{"formula": "monoclinic BaO4PbTi", "sg": "No. 4", "xc": "DFT (r2SCAN)", "density ρ [g/cm^3]": 5.94, "formation energy with respect to competing phases [meV atom⁻¹]": 103, "cohesive energy [eV/atom]": 5.67}
{"formula": "orthorhombic CaCoH5Sr", "sg": "No. 44", "xc": "DFT (r2SCAN)", "density ρ [g/cm^3]": 3.37, "formation energy with respect to competing phases [meV atom⁻¹]": 41, "cohesive energy [eV/atom]": 3.07}
{"formula": "CuReO4", "sg": "I-42m", "xc": "DFT (r2SCAN)", "density ρ [g/cm^3]": 6.26, "formation energy with respect to competing phases [meV atom⁻¹]": 60, "cohesive energy [eV/atom]": 5.18, "observed": "CuReO4 (phase not stated): density = 5.7 g/cm³"}
{"formula": "hexagonal Ba2Bi2Mn2O", "sg": "No. 194", "xc": "r2SCAN+rVV10", "density ρ [g/cm^3]": 6.85, "formation energy with respect to competing phases [meV atom⁻¹]": -38, "cohesive energy [eV/atom]": 4.03}
{"formula": "orthorhombic CuLuPbSe3", "sg": "No. 63", "xc": "rev-vdW-DF2", "density ρ [g/cm^3]": 8.10, "formation energy with respect to competing phases [meV atom⁻¹]": -13, "observed": "CuLuPbSe3 (orthorhombic): density = 8.09 g/cm³ (calculated from X-ray cell)"}
{"formula": "monoclinic CaO7S2", "sg": "No. 4", "xc": "DFT (r2SCAN)", "density ρ [g/cm^3]": 2.14, "formation energy with respect to competing phases [meV atom⁻¹]": -3, "cohesive energy [eV/atom]": 4.71}
{"formula": "Li47N11Te7", "sg": "Cm", "xc": "DFT (r2SCAN)", "density ρ [g/cm^3]": 2.77, "formation energy with respect to competing phases [meV atom⁻¹]": 28, "cohesive energy [eV/atom]": 2.88}
{"formula": "monoclinic BaCoO2", "sg": "No. 14", "xc": "r2SCAN+U", "density ρ [g/cm^3]": 5.68, "formation energy with respect to competing phases [meV atom⁻¹]": 22}